When a surface Ni atom (bonded to 6 Al and 4 Ni, and to Cl and Ga of the adsorbate; 0.1 Å below the adsorbate-free surface's top heavy atom) beside reacted GaCl3 (split into Cl2Ga (on Al and Ni) and Cl (on Al and Ni)) on NiAl(110) (clean surface) (coverage 1.08 × 10¹⁴ cm⁻²) is calculated with r2SCAN on r2SCAN+rVV10 geometries (remark: other products may be lower), the atoms-in-molecules (AIM) charge on Ni in the ground state is -1.26 e and the final-state Bader charge of Ni, including the core-hole charge is -0.51 e.

We ran r2SCAN on r2SCAN+rVV10 geometries on a surface Ni atom (bonded to 5 Si, and to As of the adsorbate; 0.1 Å below the adsorbate-free surface's top heavy atom) beside reacted AsH3 (split into AsH (on Ni and Si) and 2 × H (on Si)) on bare NiSi(010), in the setting Pnma, whose b is the shortest axis (coverage 0.89 per nm²) (remark: the thin slab distorts; the surface is metastable, as it has a lower form; other products may be lower) and found that its atoms-in-molecules (AIM) charge on Ni in the ground state is -0.28 e and its final-state Bader charge of Ni, including the core-hole charge is 0.05 e.

We ran r2SCAN+rVV10 on one Ni atom on free-standing pristine monolayer h-BN, at 6% biaxial tension (where the adatom comes to rest) and found that its Bader charge of Ni is 0.21 e, its Ni magnetic moment (Hirshfeld) is 0.00 μB, its N↑ − N↓ is 0 μB, its minimum Ni–N distance is 1.81 Å and its minimum Ni–B distance is 2.27 Å.

When one Ni atom on a free-standing trigonal-prismatic (1H) MoS2 monolayer missing two adjacent S atoms from its upper face (adsorption site on approach from below) is calculated with r2SCAN+rVV10, the Bader charge of Ni is 0.43 e, the Ni magnetic moment (Hirshfeld) is 0.00 μB, the N↑ − N↓ is 0 μB, the minimum Ni–S distance is 2.10 Å and the minimum Ni–Mo distance is 2.52 Å.